r²SCAN+rVV10 predicts that a C atom (in C8H17CoN2; bonded to 2 N and C) of the adsorbed product of the step O-H* + Co(iPr-amd)2 → O-Co(iPr-amd)* + HiPr-amd (iPr-amd = N,N'-diisopropylacetamidinato) on α-cristobalite SiO2(101) surface with 4.9 single silanol groups per nm² (θ = 0.61 nm⁻²) (remark: the product may have lower forms) has a minimum bond distance r_min(C–N) of 1.31 Å, a longest C–N bond length of 1.35 Å, a C-C bond distance of 1.50 Å and a height relative to the topmost heavy atom of the surface before adsorption of 2.9 Å.